Calculated properties

1. trigonal Ga2NP in P3m1, #156, (0001) plane strained biaxially by +3%, remaining dimensions unchanged: WC (remark: doubtful: it includes the strain energy of another functional's geometry) strain energy per atom 30.59 meV/atom
2. trigonal HfSSe in P3m1, #156, (0001) in-plane biaxial strain of +0.5%: PBE+D3(BJ) strain energy per atom 0.489 meV/atom, mean in-plane stress σ_∥ (positive = tensile) 0.761 GPa
3. Ge3Si3N8 in Imm2, +2.25% uniaxial strain along [100], other dimensions held: PET-OMAD-S (machine-learned potential) strain energy per atom 7.840 meV/atom, uniaxial stress σ (positive in tension) 11.55 GPa
4. monoclinic WReS4 in Cm, #8, (100) in-plane biaxial strain of +3%: PBE+D3(BJ) strain energy per atom 17.21 meV/atom, mean in-plane stress σ_∥ (positive = tensile) 4.862 GPa
5. La5YO9 in P3m1, +0.75% biaxial strain in the (11-20) plane: MACE-MPA-0 (machine-learned potential) strain energy per atom 0.681 meV/atom, mean in-plane stress σ_∥ (positive = tensile) 0.914 GPa
6. B2 AuMg in Pm-3m, +2.4% uniaxial strain along [001]: EAM (force field) strain energy per atom -0.943 meV/atom, uniaxial stress σ (positive in tension) -0.691 GPa
7. rhombohedral PbFe2ZrO6 in R3, #146, under uniaxial strain of +2% in the [0001] direction: SevenNet-0 (machine-learned potential) strain energy per atom 2.024 meV/atom, uniaxial stress σ (positive in tension) 2.605 GPa
8. orthorhombic In2Ga2AlAs5 in Imm2, #44, (001) in-plane biaxial strain of +3.6%: DFT-LDA strain energy per atom 17.80 meV/atom, mean in-plane stress σ_∥ (positive = tensile) 3.110 GPa
9. TiO2-II in Pbcn, +1.6% uniaxial strain along [001], other dimensions held: DFT (PBE) strain energy per atom 2.654 meV/atom, uniaxial stress σ (positive in tension) 5.518 GPa
10. monoclinic RbLaHfZrO6 in Cm, #8, +4.5% [010]/[001] shear strain: DFT (PBE) strain energy per atom 6.499 meV/atom, shearing stress (τ) 3.272 GPa
11. trigonal CdHgS2 in P3m1, #156, under uniaxial strain of -2% in the [0001] direction: Stillinger-Weber (force field) strain energy per atom 2.974 meV/atom, uniaxial stress σ (positive in tension) -1.892 GPa
12. beta-tungsten silicide, (11-20) in-plane biaxial strain of -2%: PET-MAD-S 1.6 (machine-learned potential) strain energy per atom 17.75 meV/atom, mean in-plane stress σ_∥ (positive = tensile) -11.06 GPa
13. rhombohedral K3CO3F in R-3c, #167, (10-10) in-plane biaxial strain of +1%: MACE-MPA-0 (machine-learned potential) strain energy per atom 0.457 meV/atom, mean in-plane stress σ_∥ (positive = tensile) 0.416 GPa
14. monoclinic Ti6CN5 in P2/m, #10, (001) plane strained biaxially by +2.4%, remaining dimensions unchanged: GFN1-xTB (tight binding) strain energy per atom 19.21 meV/atom, mean in-plane stress σ_∥ (positive = tensile) 11.70 GPa
15. GeSi2N4 in P21/m, -3.6% biaxial strain in the (001) plane, other dimensions held: DFT (PBEsol) (remark: doubtful) strain energy per atom 53.00 meV/atom
16. tetragonal Zr4TaC5 in I4/mmm, #139, +1.6% axial strain along [100] at fixed cross-section: SevenNet-0 (machine-learned potential) strain energy per atom 4.345 meV/atom, uniaxial stress σ (positive in tension) 6.759 GPa
17. orthorhombic Ni3AgCu2Sn2 in Pmm2, #25, (001) in-plane biaxial strain of +2.4%: PET-OMat-S (machine-learned potential) strain energy per atom 6.713 meV/atom, mean in-plane stress σ_∥ (positive = tensile) 3.054 GPa
18. Si2CGe in Cm, -2% biaxial strain in the (001) plane: DFT (PBEsol) (remark: doubtful) strain energy per atom 9.175 meV/atom
19. tetragonal InPb4Te5 in I4/mmm, #139, -3% axial strain along [100] at fixed cross-section: DFT (r2SCAN) strain energy per atom 7.484 meV/atom, uniaxial stress σ (positive in tension) -2.441 GPa
20. trigonal ScInAl2N4 in P3m1, #156, (10-10) in-plane biaxial strain of -1%: CHGNet 0.3.0 (machine-learned potential) strain energy per atom 1.672 meV/atom, mean in-plane stress σ_∥ (positive = tensile) -2.042 GPa
21. Ti4Co7Ge6 in Im-3m, +6.75% shear strain between [110] and [001]: MACE-MPA-0 (machine-learned potential) strain energy per atom 18.94 meV/atom, shearing stress (τ) 6.746 GPa
22. monoclinic Fe2PtNi2 in Cm, #8, (001) in-plane biaxial strain of +1.5%: MACE-MPA-0 (machine-learned potential) strain energy per atom 3.176 meV/atom, mean in-plane stress σ_∥ (positive = tensile) 2.609 GPa
23. 4H-carborundum in P63mc, #186, (0001) in-plane biaxial strain of -2.4%: PBEsol+D3(BJ) strain energy per atom 23.69 meV/atom, mean in-plane stress σ_∥ (positive = tensile) -16.08 GPa
24. HfZrNbSe6, free-standing 2D crystal, -0.75% in-plane biaxial strain: PET-OMAD-S (machine-learned potential) strain energy per atom 0.976 meV/atom, avg. in-plane σ_2D (tension > 0) -0.568 N/m
25. Ge4SSe7 in C2, +1% biaxial strain in the (010) plane: PET-OMat-S+D3(BJ) (machine-learned potential) (remark: doubtful: it relaxed to a cell whose proportions differ from the given one's by over 8%) strain energy per atom 0.890 meV/atom, mean in-plane stress σ_∥ (positive = tensile) 0.539 GPa
26. monoclinic HgZn7Te8 in Pm, #6, (010) plane strained biaxially by +3%, remaining dimensions unchanged: PET-OMat-S+D3(BJ) (machine-learned potential) strain energy per atom 16.48 meV/atom, mean in-plane stress σ_∥ (positive = tensile) 2.862 GPa
27. Sr2TiCoO6 in P4/mmm, +3% uniaxial strain along [001]: CHGNet 0.3.0 (machine-learned potential) strain energy per atom 3.698 meV/atom, uniaxial stress σ (positive in tension) 3.662 GPa
28. tetragonal scheelite bismuth vanadium tetraoxide in I41/a, #88, under uniaxial strain of +1.5% in the [110] direction: SevenNet-l3i5 (machine-learned potential) strain energy per atom 1.164 meV/atom, uniaxial stress σ (positive in tension) 1.885 GPa
29. TaRuIrCo in Pmmm, +1.6% uniaxial strain along [100], other dimensions held: PET-OMat-S (machine-learned potential) strain energy per atom 4.101 meV/atom, uniaxial stress σ (positive in tension) 5.763 GPa
30. monoclinic Ni3Sn2Bi2 in C2/m, #12, (010) in-plane biaxial strain of -1%: PET-OMat-S (machine-learned potential) strain energy per atom 1.306 meV/atom, mean in-plane stress σ_∥ (positive = tensile) -1.075 GPa
31. Y3In4AlN8 in C222, +3% uniaxial strain along [100]: DFT (PBEsol) strain energy per atom 7.630 meV/atom, uniaxial stress σ (positive in tension) 6.315 GPa
32. CuPt-ordered GaAlAs2, under uniaxial strain of +1.2% in the [0001] direction: DFT (PBEsol) strain energy per atom 1.257 meV/atom, uniaxial stress σ (positive in tension) 1.494 GPa